First-principles data

Task: estimate the r2SCAN ΔSCF on r2SCAN+rVV10 geometries result for a surface Hf atom (bonded to 5 O, and to O of the adsorbate; 2.4 Å below the adsorbate-free surface's top heavy atom) beside reacted HCHO (turned into CH3O2 (with OH from the slab, on Hf)) on amorphous HfO2 with 6.7 OH groups/nm² (adsorbed at an areal density of 0.84/nm²) (remark: its lab check passed, but had no case like this; one small patch, and a learned potential made the glass; other products may be lower; less sure for a transition metal in a compound).
Answer: Hf 4f7/2 chemical shift referenced to the substrate's own Hf 4f7/2 line 0.37 eV, initial-state Hf 4f7/2 chemical shift referenced to the substrate signal 0.15 eV and final-state contribution to the Hf 4f7/2 core-level shift relative to the substrate peak 0.22 eV